DFT results

- Co3Rh (space group Imm2, no. 44): DFT-LDA frequency of the lowest Γ-point optical mode (negative values denote imaginary frequencies) 153.8 cm⁻¹